{"compound": "AgMgPt6", "space_group": "Fm-3m", "method": "DFT (PBEsol)", "remark": "without LO-TO splitting", "highest zone-center phonon [cm⁻¹]": 275}
{"compound": "GeNZr2", "space_group": "P63/mmc", "method": "MS-PBEl", "calculated band gap [eV]": 0.00}